Simulation summary

tetragonal MnPd3Au12 [P4/mmm] by r2SCAN → size of the spin moment per manganese atom with spin-orbit interaction included 4.36 μB
cubic Ba2NiPtO6 [Fm-3m] by r²SCAN+U → size of the spin moment per nickel atom with spin-orbit interaction included 1.73 μB, size of the spin moment per platinum atom with spin-orbit interaction included 0.55 μB, size of the spin moment per oxygen atom with spin-orbit interaction included 0.19 μB, net spin magnetic moment including spin–orbit interaction 3.77 μB per formula unit
orthorhombic Mn2Pd7Au3 [Fmmm] by r2SCAN → size of the spin moment per manganese atom with spin-orbit interaction included 4.26 μB
hexagonal UCoGe [P63/mmc] by r2SCAN → size of the spin moment per uranium atom with spin-orbit interaction included 1.95 μB, size of the spin moment per cobalt atom with spin-orbit interaction included 1.42 μB, net spin magnetic moment including spin–orbit interaction 0.92 μB per formula unit
orthorhombic AmCmZr2O7 [Imma] by r2SCAN → size of the spin moment per americium atom with spin-orbit interaction included 5.23 μB, magnitude of the Cm spin magnetic moment with spin-orbit coupling 6.20 μB, net spin magnetic moment including spin–orbit interaction 0.98 μB per formula unit
rhombohedral Na3Tl3CoF8 [R-3m] by r²SCAN+U → size of the spin moment per cobalt atom with spin-orbit interaction included 2.65 μB, net spin magnetic moment including spin–orbit interaction 3.00 μB per formula unit
cubic Mn2AuS4 [Fd-3m] by r2SCAN → size of the spin moment per manganese atom with spin-orbit interaction included 3.59 μB, net spin magnetic moment including spin–orbit interaction 7.00 μB per formula unit
monoclinic CoPt2 [Cm] by r2SCAN → size of the spin moment per cobalt atom with spin-orbit interaction included 2.26 μB, size of the spin moment per platinum atom with spin-orbit interaction included 0.33 μB, net spin magnetic moment including spin–orbit interaction 2.79 μB per formula unit
Ta2MoSe4S2 [P3m1] by r²SCAN+rVV10 → size of the spin moment per tantalum atom with spin-orbit interaction included 0.32 μB, net spin magnetic moment including spin–orbit interaction 1.33 μB per formula unit
Pu2BrCl4 [R-3m] by r²SCAN+rVV10 → size of the spin moment per plutonium atom with spin-orbit interaction included 5.01 μB, net spin magnetic moment including spin–orbit interaction 10.72 μB per formula unit
K4La3NpS8 [R-3m] by r²SCAN+rVV10 → size of the spin moment per neptunium atom with spin-orbit interaction included 3.53 μB, net spin magnetic moment including spin–orbit interaction 3.87 μB per formula unit
orthorhombic CsSnMoF6 [Imma] by r²SCAN+U → size of the spin moment per molybdenum atom with spin-orbit interaction included 1.72 μB